First-principles data

| crystal | space group | method | calculated Eg^dir [eV] |
|---|---|---|---|
| ScKTe2 | P-42_1m | r2SCAN | 1.057 |